{"formula": "ScMg2Pt2", "sg": "Pmmn", "xc": "r²SCAN", "mean Bader atomic volume of scandium [Å³]": 11.1, "mean Bader atomic volume of magnesium [Å³]": 6.7, "mean Bader atomic volume of platinum [Å³]": 35.8}
{"formula": "Sc3MgO", "sg": "Cmcm", "xc": "r²SCAN", "mean Bader atomic volume of scandium [Å³]": 18.7, "mean Bader atomic volume of magnesium [Å³]": 23.3, "mean Bader atomic volume of oxygen [Å³]": 12.8}
{"formula": "cubic ScNi7", "sg": "Fm-3m", "xc": "r²SCAN", "mean Bader atomic volume of scandium [Å³]": 8.9, "mean Bader atomic volume of nickel [Å³]": 11.8}
{"formula": "orthorhombic SrAuGe", "sg": "Pmmm", "xc": "r²SCAN", "mean Bader atomic volume of strontium [Å³]": 19.3, "mean Bader atomic volume of gold [Å³]": 30.5, "mean Bader atomic volume of germanium [Å³]": 25.9}
{"formula": "triclinic RbAgNb4P2S20", "sg": "P1", "xc": "r2SCAN+rVV10", "mean Bader atomic volume of rubidium [Å³]": 28.7, "mean Bader atomic volume of silver [Å³]": 21.1, "mean Bader atomic volume of niobium [Å³]": 12.1, "mean Bader atomic volume of phosphorus [Å³]": 9.8, "mean Bader atomic volume of sulfur [Å³]": 25.8}
{"formula": "monoclinic Ca2TaWO6", "sg": "P21/m", "xc": "r2SCAN+U", "mean Bader atomic volume of calcium [Å³]": 11.6, "mean Bader atomic volume of tantalum [Å³]": 9.0, "mean Bader atomic volume of tungsten [Å³]": 12.9, "mean Bader atomic volume of oxygen [Å³]": 13.0}
{"formula": "cubic BaIn4F12", "sg": "Im-3m", "xc": "r²SCAN", "mean Bader atomic volume of barium [Å³]": 22.6, "mean Bader atomic volume of indium [Å³]": 14.1, "mean Bader atomic volume of fluorine [Å³]": 16.6}
{"formula": "monoclinic Zr4ON", "sg": "C2/c", "xc": "r²SCAN", "mean Bader atomic volume of zirconium [Å³]": 18.4, "mean Bader atomic volume of oxygen [Å³]": 10.8, "mean Bader atomic volume of nitrogen [Å³]": 12.4}
{"formula": "tetragonal TiTaN", "sg": "P4/mmm", "xc": "r²SCAN", "mean Bader atomic volume of titanium [Å³]": 9.3, "mean Bader atomic volume of tantalum [Å³]": 18.0, "mean Bader atomic volume of nitrogen [Å³]": 10.6}
{"formula": "HP-potassium triborate", "xc": "r²SCAN", "mean Bader atomic volume of potassium [Å³]": 19.6, "mean Bader atomic volume of boron [Å³]": 1.3, "mean Bader atomic volume of oxygen [Å³]": 13.9}
{"formula": "LiEu4(CN2)3I3", "sg": "P63/mmc", "xc": "r²SCAN", "mean Bader atomic volume of lithium [Å³]": 4.0, "mean Bader atomic volume of europium [Å³]": 20.0, "mean Bader atomic volume of carbon [Å³]": 6.8, "mean Bader atomic volume of nitrogen [Å³]": 16.3, "mean Bader atomic volume of iodine [Å³]": 44.5}
{"formula": "monoclinic Sc4Ag2In5", "sg": "P2/m", "xc": "r²SCAN", "mean Bader atomic volume of scandium [Å³]": 12.9, "mean Bader atomic volume of silver [Å³]": 24.2, "mean Bader atomic volume of indium [Å³]": 28.1}
{"formula": "monoclinic TlAg2RhF8", "sg": "P2/m", "xc": "r²SCAN", "mean Bader atomic volume of thallium [Å³]": 16.9, "mean Bader atomic volume of silver [Å³]": 19.3, "mean Bader atomic volume of rhodium [Å³]": 12.1, "mean Bader atomic volume of fluorine [Å³]": 14.4}
{"formula": "orthorhombic CsGd2Ag3Te5", "sg": "Cmcm", "xc": "r2SCAN+rVV10", "mean Bader atomic volume of cesium [Å³]": 36.9, "mean Bader atomic volume of silver [Å³]": 23.0, "mean Bader atomic volume of gadolinium [Å³]": 18.8, "mean Bader atomic volume of tellurium [Å³]": 39.9}
{"formula": "tetragonal Sr2Pd3InGe4", "sg": "P-4m2", "xc": "r²SCAN", "mean Bader atomic volume of strontium [Å³]": 18.5, "mean Bader atomic volume of palladium [Å³]": 22.1, "mean Bader atomic volume of indium [Å³]": 21.1, "mean Bader atomic volume of germanium [Å³]": 20.6}
{"formula": "LiSn2As3", "sg": "Cc", "xc": "r2SCAN+rVV10", "mean Bader atomic volume of lithium [Å³]": 3.6, "mean Bader atomic volume of tin [Å³]": 25.2, "mean Bader atomic volume of arsenic [Å³]": 34.8}